Simulation summary

crystal, case, method, remark, result
α-cristobalite SiO₂(101) with 4.9 single Si-OH groups per nm², "reaction O-SiHCl2* + H2O + H2O → O-SiHCl(OH)* + HCl + H2O (co-reactant's ligand exchange; following O-H* + SiHCl3 → O-SiHCl2* + HCl; the grafted Si is bonded to one O of the surface), slab model with a 1.63 nm² lateral cell", transition-state theory on ωB97M-V//r²SCAN+rVV10 with a CCSD(T) cluster correction, r2SCAN+rVV10 missed its lab check on barriers; a higher saddle may lie on the way; the products lie above the transition state, "log10 k (s⁻¹) for barrier crossing from the adsorbed state, 100 °C 3.0; log10 k (s⁻¹) for barrier crossing from the adsorbed state, 200 °C 4.9; log10 k (s⁻¹) for barrier crossing from the adsorbed state, 300 °C 6.0; log10 k (s⁻¹) for barrier crossing from the adsorbed state, 400 °C 6.9"
"hydroxylated monoclinic HfO2(-111), with 2.3 terminal OH and 2.3 bridging OH per nm²", "reaction O-H* + AlCl3 → O-AlCl2* + HCl (first ligand exchange), simulation box cross-sectional area: 1.31 nm2", RPBE//r²SCAN+rVV10, not checked against measurements, overall reaction energy at the most favourable site found (isolated reactants → isolated products) -1.29 eV
amorphous InGaZnO4, "Ga atom (bonded to 4 O; 3.57 Å from the defect) at an O vacancy (charge +2; the missing O was bonded to 2 In and 1 Ga; nearest metals In at 2.3 Å, In at 2.5 Å, Ga at 3.0 Å, In at 3.2 Å and Ga at 3.4 Å)", r2SCAN, such values missed their lab check; a learned potential made the glass, ⁷¹Ga NMR quadrupolar coupling parameter C_Q 14.3 MHz; electric field gradient asymmetry parameter 0.54
Si(110) covered by 1 ML H (one per top Si atom), "etch step (*Si)(*SiH)SiF2 + H2O(g) → (*Si)SiF2(OH) + *SiH2 (H2O breaking the Si-Si chain bond; once the site has reacted with 1 HF), periodic surface cell, 1.25 nm² in area", transition-state theory on RPBE//r²SCAN+rVV10, r2SCAN+rVV10 missed its lab check on barriers, "log10 of the rate per vacant site in s⁻¹ for barrier crossing from the gas phase, 1 Torr and 25 °C -22.6; log10 of the rate per vacant site in s⁻¹ for barrier crossing from the gas phase, 1 Torr and 250 °C -12.1; log10 of the rate per vacant site in s⁻¹ for barrier crossing from the gas phase, 1 Torr and 600 °C -6.4"
the reaction RuCp2* + O* → Ru(Cp)* + cyclo[CH(O)CHCHCHCH]* on Ru(10-11), -, optB88-vdW//rev-vdW-DF2, this method puts whole depositions too far uphill, ΔE_r (each adsorbed species calculated separately) -1.83 eV
β-Si3N4(0001) with 6.0 F and 6.0 NH per nm², "band of the bend of NH bonded to two Si (mixed with the antisymmetric Si-N stretch of NH bonded to two Si; 9 modes per cell), 1.5 nm² cell", r²SCAN+rVV10, -, contrib. of named motion to band 79 %
SiHN(CH₃)₂* → N(CH₃)₂* + SiH* on Mo(110), -, RPBE//rev-vdW-DF2, -, transition-state energy relative to the adsorbed reactant 0.80 eV
adsorbed HBr on rutile TiO₂(110) after fluorination to 5.2 terminal plus 5.2 bridging F per nm², "coverage 0.87 × 10¹⁴ cm⁻², molecular state", r²SCAN+rVV10, "not checked against measurements; depends on the slab's thickness; the surface is metastable, as it has a lower form", adsorption energy (negative if bound) -0.22 eV
bare a-Al₂O₃, "top Al atom (originally bonded to 3 O), periodic surface cell, 1.11 nm² in area", r²SCAN+rVV10, one patch of a glass that a learned potential made, Bader charge of the Al atom 2.54 e; shortest bond length between the Al atom and the surface 1.67 Å
"bare, distorted (100) surface of cubic TaN", "Si atom (bonded to 2 C and 2 N, and to N of the surface) of intact adsorbed SiMe2(NMe2)2, adsorbed at a surface density of 0.65 × 10¹⁴ per cm²", RPBE ΔSCF on r²SCAN+rVV10 geometries, "its lab check passed, but had no case like this; the thin slab distorts; the surface is metastable, as it has a lower form; partly dissociated, with a bond stretched by over 18%; the slab is probably too thin, so it may be 0.4 eV off", binding energy E_b of the silicon 2p3/2 level with respect to the Fermi energy after calibration to one experimental line 101.72 eV
S at the coincidence-site-lattice interface Ir(111)/bcc Ta(110), "area per solute 0.77 nm², surface cell ratio 6:5, relative rotation 19.5°, residual Ta strain 0.8% / -1.3%", r2SCAN, "this method missed its lab check; an idealized interface, with no sites tried inside the Ta; the conductor would break within itself first", "Rice-Wang embrittlement energy per solute atom, signed negative for embrittlers and positive for cohesion enhancers, solute ending up on the Ir fracture surface -3.44 eV; change in the Griffith work of interfacial separation due to the solute (solute on the Ir fracture surface) -0.72 J m-2"
"wz-GaN:Mg,Ti with 16.7% Mg and 16.7% Ti as percentages of all cation sites", "(0001) thin film under -2% biaxial strain, one quasirandom Ga₃₂Mg₈Ti₈N₄₈ supercell", r²SCAN+rVV10, -, effective coordination number of N 3.9; average length of bonds to N 1.941 Å
wurtzite GaN with Ca on 12.5% of the cation sites and compensating vacancies on 4.17% of the N sites, "stress-free, one quasi-random Ga42Ca6N46 cell, uniform polarization reversal through the layered hexagonal structure", HSE06 on r²SCAN+rVV10 geometries, not checked against measurements, polarization switching barrier 340.1 meV per formula unit
Cu(P(CH₃)₃)(acac)* → Cu(acac)* + P(CH₃)₃* on the Cu(111) surface, acac: acetylacetonate, harmonic transition-state theory on RPBE//rev-vdW-DF2, "the reactant is unbound in this method, so this means little", base-10 logarithm of the forward reaction rate constant in s⁻¹ at 200 °C 5.4; base-10 logarithm of the forward reaction rate constant in s⁻¹ at 300 °C 6.6; base-10 logarithm of the forward reaction rate constant in s⁻¹ at 400 °C 7.4
reaction W((CH3)3CN)(N(CH3)2)2* → W((CH3)3CN)(N(CH3)2)* + N(CH3)2* on W(110), -, rev-vdW-DF2, -, transition-state W–N bond length for the bond being broken 2.78 Å; TS imaginary mode frequency with a frozen slab (absolute value) 234 1/cm; net Bader charge of the adsorbate at the transition state -0.93 e; ZPE(TS) − ZPE(reactant state) -0.05 eV
gaseous SiF2(CH3)2, -, PBE0-D3(BJ), -, molecular dipole moment 2.39 D; E_HOMO -8.99 eV; calculated HOMO–LUMO separation 8.68 eV; zero-point vibrational energy (ZPVE) 209.3 kJ/mol; standard-state entropy at 298 K 337 J/(mol K)
T-phase (P42/nmc) Hf₀.₅Zr₀.₅O₂ (001) film with 6 layers of metal ions and vacuum on both sides, "orientation referred to a 3.6 Å × 3.6 Å × 5.2 Å cell, cation planes alternately Hf and Zr, peroxide formed by adding 1 O per 26 Å² to each face", HSE06 on r²SCAN+rVV10 geometries, this method missed its lab check; the k-mesh can miss a band edge, ionization energy from the bulk VBM averaged over both surfaces 8.95 eV
bond scission of adsorbed CO₂ that gives CO* and O* on cobalt (0001), -, optB88-vdW//rev-vdW-DF2, the same calculation in rev-vdW-DF2 missed its lab check, transition-state energy relative to the adsorbed reactant 0.27 eV; E_TS relative to the gas-phase reactant 0.06 eV
elementary step CCHCHC(C)O* + * → CCHCHCO* + C* on Ir(211), -, rev-vdW-DF2, "this method missed its lab check; the barrier may be far too high, as the path may not begin at the reactant's lowest pose", transition-state energy relative to the adsorbed reactant 1.57 eV
rutile-structured TiO₂ with Ti-site Si substitution (1 in 8 f.u.), "monodomain P1 film, (101) orientation, epitaxially clamped to SnO₂, axes of the rutile aristotype, constant-strain response at 0 K", LDA, "the same calculation in r2SCAN+rVV10 missed its lab check; the cell is polar, so this may be a frozen ferroelectric's response; undoped rutile TiO2 comes out much too soft", average total (electronic + ionic) dielectric constant 79.2; static out-of-plane permittivity 55.8; ε_a(0) 76.7; static dielectric tensor component ε_bb 72.1; ε_c(0) 88.8
"pyridine adsorbed on fluorinated wurtzite ZnO(10-10), with 11.9 F per nm²", "coverage 0.75 × 10¹⁴ cm⁻², molecular state", r²SCAN+rVV10, "the surface is metastable, as it has a lower form; a bond of the surface opens", "slab deformation energy 0.74 eV; E(adsorbate in adsorbed geometry) − E(relaxed free adsorbate) 0.03 eV; adsorbate-slab interaction energy, excluding deformation energies -2.30 eV; nonlocal dispersion component of E_ads -0.25 eV"
non-crystalline In–Ga–Zn oxide with [In]:[Ga]:[Zn] = 4:1:1, "H atom (neighbours In at 2.09 Å (which has 5 O), In at 2.18 Å (5 O), In at 2.18 Å (5 O); nearest O at 2.39 and 2.59 Å) at an O vacancy holding two H (charge 0; as two H on metals; the missing O was bonded to 3 In and 1 Ga; nearest metals In at 2.2 Å, In at 2.2 Å, In at 2.2 Å, Ga at 2.3 Å and In at 3.1 Å)", LAK on r²SCAN geometries, "such values missed their lab check, which had only other elements; a learned potential made the glass", ²H quadrupole coupling constant C_Q -0.017 MHz; electric field gradient asymmetry parameter 0.76